Formula  System  Method  Remark  Average distance between the defect C atom and 3 neighboring C atoms [Å]
4H-silicon carbide  Ti_Si-C_Si pair, polytype 4H, defect charge 0, local symmetry C1  HSE06 at r2SCAN's lattice  the defect has a further local mode, which wasn't calculated  1.648